{"compound": "an As vacancy near the interface of pseudomorphic In0.5Ga0.5P on GaAs(001)", "system": "2.1 Å into the GaAs from interface 1, at a site bonded to 4 Ga", "method": "r2SCAN meta-GGA", "remark": "one site in one model; one charge is only metastable; the same calculation in HSE06 missed its lab check", "defect transition level (+3/+2) above EV of GaAs [eV]": -0.18, "defect transition level (+3/+1) above EV of GaAs [eV]": -0.30, "defect transition level (+2/+1) above EV of GaAs [eV]": -0.42}